Calculated properties

PBEsol on HSE06 geometries gives the (Sr<sub>Hf</sub> + W<sub>Hf</sub>) complex in monoclinic hafnium oxide (q = -1, S = 1/2, approximately C1 symmetry) a net unpaired spin on all hafnium atoms combined of 0.06 electrons, a net unpaired spin on all oxygen atoms combined of 0.28 electrons, a net unpaired spin on all strontium atoms combined of 0.00 electrons and a net unpaired spin on all tungsten atoms combined of 0.66 electrons.